| Crystal | Symmetry | System | Theory | Remark | ΔE_f [eV] |
|---|---|---|---|---|---|
| Bi2CdLi2Mg | P-4m2 | neutral Li interstitial (Li_i), 24-atom host supercell, chemical potentials taken from the elemental phases | mBEEF | doubtful: it includes the strain energy of another functional's geometry | -0.15 |
| Mg3Zn2Sn | P4/mmm | neutral Mg-on-Sn antisite, 54-atom cell, from the pure elements | GGA-PBEsol | doubtful | 0.30 |
| LaO6Y3 | R3 | neutral vacancy on the O sublattice (V_O) (site 2 of 2), 30-atom host supercell, chemical potentials taken from the elemental phases | GGA-PBEsol | - | 6.54 |
| Mg4Pd3 | R-3 | neutral H interstitial, 28-atom cell, Pd-rich | r²SCAN | - | 0.04 |